DFT results

At the PW91 level, the Co-Rh-Al compound Co₂RhAl₃ [#164] shows a computed E_gap of 0.00 eV.
According to PBE+D3(BJ), ordered WSe₁.₅S₀.₅ [#8] has a computed E_gap of 0.88 eV.
According to HSE06@PBE, InAlN2 [Pmn21] has a computed E_gap of 2.02 eV. In experiments on Al0.5In0.5N (alloy, wurtzite, P63mc), the optical gap is 2.56 eV (film, sputtered on sapphire, degenerate n-type 10^20-10^21 cm-3, Burstein-Moss shifted).
According to DFT (PBEsol), the lead tin selenide PbSnSe₂ [#123] has a computed E_gap of 0.00 eV.
According to HSE06@PBE, ordered In₀.₅Ga₀.₅P [#31] has a computed E_gap of 1.84 eV. When In0.5Ga0.5P (alloy, F-43m) is measured, the band gap is 1.9 eV (298 K, direct, random alloy (disordered Ga/In)).
According to DFT (PBE), the (001) surface of HfTiO4 [C2/m] (6.5 Å film) has a computed E_gap of 3.30 eV. Measurements on HfTiO4 (orthorhombic, Pbcn) find an optical gap of 3.42 eV (film, as deposited, indirect allowed transition, XPS Hf:Ti 0.48:0.52, optical absorption).
At the r2SCAN+D3(BJ)-ATM level, the (001) surface of LiNbO3 [C2/c] (14.7 Å film) shows a computed E_gap of 3.19 eV. In experiments on bulk LiNbO3 (trigonal, R3c), the band gap is 4.0 eV.
According to DFT-LDA, a 2D form of ordered GaSe₀.₅S₀.₅ [#160] (2-layer slab) has a computed E_gap of 1.66 eV.